Simulation summary

| compound | case | theory | remark | lower limit of log10 of the uptake-rate ratio W(110)/SiO2 at 150 °C | log10(uptake rate on W(110) / uptake rate on SiO2) at 150 °C, upper limit |
|---|---|---|---|---|---|
| clean tungsten (110) versus OH-terminated amorphous SiO2 (4.1 OH/nm²) | initial uptake of (cyclopentadienyl)tris(dimethylamido)hafnium after the inhibitor acetylacetone (enol) (100 Pa; a layer with a one-molecule gap in each cell wherever it stays), 10 Pa precursor partial pressure | transition-state theory on optB88-vdW//r2SCAN+rVV10 (no better than guessing on published processes) | r2SCAN+rVV10 missed its lab check on sticking probabilities; first steps on ideal surfaces, not a film's selectivity; one patch of a glass that a learned potential made; the limits are for a further step that takes 1 s or no time; the slab has a lower form; this approach missed its lab check on selectivity; uptake on W(110) may be too high | -1.8 | 0.0 |